First-principles data

Compound, Symmetry, Theory, Remark, "S (undoped, 300 K) [μV/K]", "S (undoped, 600 K) [μV/K]", "S (undoped, 900 K) [μV/K]"
LaPdScSe3, "P2_1/m, no. 11", r2SCAN+SOC, "The undoped crystal's own electrons and holes change the coefficient by 10 μV/K or more up to 10²⁰ per cm³ at 300 K, up to 10²⁰ at 600 K and up to 10²⁰ at 900 K, and the second set's often at heavier doping and lower temperature too. Those values, of which some even have their sign reversed, hang on the overlap, and on giving electrons and holes the same relaxation time. r2SCAN can close a real gap. HSE06 gives these bands a gap of 0.21 eV", -19, -33, -49